Calculated properties

crystal & space group & system & theory & remark & result \\
\hline
Ca3Cu2Ni2As4 & P-3m1 & neutral copper on the arsenic site (Cu_As) (4-fold site), 33 atoms/cell & HSE & - & density of states within about 0.4 eV of the Fermi energy 0.265 states/eV per atom \\
ZrCoZn4 & Pmma & neutral zinc on the cobalt site (Zn_Co), 24 atoms/cell & r²SCAN & - & density of states within about 0.4 eV of the Fermi energy 0.447 states/eV per atom \\
SrIr2Zn & R-3m & nickel substituting for iridium (Ni_Ir), 1/16 substitution & PET-OMat-S (machine-learned potential) & - & substitutional energy 0.08 eV \\
Rh2O3(II)-type aluminum(III) oxide & - & phosphorus substituting for oxygen (P_O) (site 1 of 2), 1/24 substitution & r²SCAN & - & total magnetic moment per cell 1 Bohr magnetons; highest spin moment of any atom 0.372 Bohr magnetons \\
Ba2Al7Ge & P-4m2 & neutral aluminum vacancy (V_Al) (site 4 of 5), 40-atom cell, μ_i = μ_i(pure element) & r2SCAN+SOC & - & E_f 1.15 eV \\
Ba2MgAu & - & thin film exposing the (110) face, slab thickness of about 8 Å, indexed in the ordered cell, Au atoms nearest the surface replaced with Ni & MGGAC & - & WF 2.28 eV \\
Cd3ZnS3Se & Amm2 & gold substituting for cadmium (Au_Cd) (next to 2 S and 2 Se), 1/12 substitution & r²SCAN & - & total magnetic moment per cell 1 Bohr magnetons; highest spin moment of any atom 0.196 Bohr magnetons \\
K2AgVS4 & Fddd & (010) surface, 9.6 Å film & HSE & - & E_surf 0.24 J m-2 \\
GaAlNAs & P2221 & (110) surface, 10.7 Å film & r2SCAN+rVV10 & - & VBM depth below vacuum 4.97 eV \\
ZnC4H2O4 & C2/c & phosphorus substituting for carbon (P_C) (next to 1 H), 12.5% P doping & r²SCAN & - & total magnetic moment per cell 1 Bohr magnetons; highest spin moment of any atom 0.336 Bohr magnetons \\
dithallium oxide & R-3m & nanosheet, 2-layer & LDA & - & electron affinity (EA) 4.25 eV \\
YNi2GeP & I4mm & neutral yttrium on the nickel site (Y_Ni), 25 atoms/cell & GGA-PBEsol & - & density of states within about 0.4 eV of the Fermi energy 0.401 states/eV per atom \\
Hf3Zr2S9Se & P3m1 & neutral Zr vacancy (site 1 of 2), 45-atom cell, from the pure elements & HSE06+D3(BJ) & doubtful: it includes the strain energy of another functional's geometry & E_f 7.79 eV \\
Pt9Sn2Sb & P4/mmm & - & HSE & - & density of states within about 0.4 eV of the Fermi energy 0.280 states/eV per atom \\
Ti2Mo(001) & I4/mmm & t_film = 9.4 Å & r²SCAN & - & E_surf 1.51 J m-2 \\
MoRh4Pt4 & I4/mmm & - & r²SCAN & - & a 8.194 Å; cell parameter along the c axis 3.894 Å \\